Formula, System, Functional, Remark, Result
oxidation of the Ge-Si bond in the SiGe cluster model Ge(OH)F2-SiH3 by aqueous peracetic acid, "stepwise oxidative pathway, 1 M etchant, 3 added explicit waters", ωB97M-V/SMD//B3LYP-D4, "this method missed its lab check; no saddle was found, so a constrained structure stands in for it", "electronic energy of the first transition state relative to the separated reactants (Si-O forms, Ge-Si breaks and 2 H transfers) -14.8 kJ/mol"
Ge–O bond cleavage in Ge(OH)-OGeOH (a cluster model of GeO) by H2O2 in aqueous solution with the reagent's O–O bond left intact, "3 additional explicit water molecules, 1 M etchant, associative mechanism", ωB97M-V/SMD//B3LYP-D4, "this method missed its lab check; no saddle was found, so a constrained structure stands in for it", electronic energy of the first saddle point (Ge–O bond formation) measured from the separated reactants -26.0 kJ mol⁻¹; electronic energy of the third transition state relative to the separated reactants (Ge-O forms and Ge-O breaks) -28.3 kJ/mol
"Si-F hydrolysis of Si(SiH3)3-F by H2O (halogen-etched Si cluster model, aqueous)", "in neat water with 6 additional explicit waters, associative route", ωB97M-V/SMD//B3LYP-D4, this method missed its lab check, electronic energy of the first transition state (Si–O bond formation with hydrogen transfer) with respect to the isolated reactants -1.0 kJ mol⁻¹; electronic energy of the adduct intermediate relative to the separated reactants -1.0 kJ mol⁻¹
cleavage of the Si–N bond of the silicon nitride cluster model Si(NH2)2(OH)-NHSiH3 by H3PO4 in aqueous solution, "4 additional explicit water molecules, 1 M etchant, associative mechanism", ωB97M-V/SMD//B3LYP-D4, this method missed its lab check; the vibrations don't confirm a saddle, electronic energy of the first saddle point (Si–O bond formation) measured from the separated reactants -69.9 kJ mol⁻¹
"Si-N bond breaking by H2O (H2SO4-assisted, aqueous, Si3N4 cluster model SiF3-NHSiH3)", "3 additional explicit water molecules, 1 M preassociated etchant, associative pathway", ωB97M-V/SMD//B3LYP-D4, "this method missed its lab check; no saddle was found, so a constrained structure stands in for it", electronic energy of the first transition state (Si–O bond formation with hydrogen transfer) with respect to the isolated reactants -27.4 kJ mol⁻¹; ΔE_elec of TS5 (Si-N bond rupture) relative to infinitely separated reactants -38.3 kJ mol⁻¹
aqueous oxalic acid attack on the Zn-O bond joining Zn(OH)(H2O)2 and OIn(OH)2(H2O) in a cluster model of an In/Ga/Zn/Sn oxide like IGZO or ITO, "3 additional explicit water molecules, 1 M etchant, pathway in which the metal first binds the incoming group", ωB97M-V/SMD//B3LYP-D4, "this method missed its lab check; includes the metal's uptake of water; the metal may hold too few waters; forms with a further bridge, which can be much lower, were left out", "electronic energy of the first saddle point (Zn–O bond formation) measured from the separated reactants -153.9 kJ mol⁻¹; electronic energy of the first intermediate (bond intact, new non-water ligand on the metal) relative to the separated reactants -179.1 kJ mol⁻¹; Eel(TS2, Zn–O forming) − Eel(separated reactants) -167.0 kJ mol⁻¹"